First-principles data

## cubic LiHfPtGa [F-43m, #216]
DFT-PBEsol results
hole mass (harmonic mean over directions): 0.630 m_e
shear modulus (Hill average): 73.73 GPa
Young's modulus (Hill average): 190.1 GPa
elastic constant C11: 202.8 GPa
elastic constant C12: 124.0 GPa

## trigonal MgCd5S2Te4 [P3m1, #156]
DFT-HSE06 results
formation energy: -0.69 eV/atom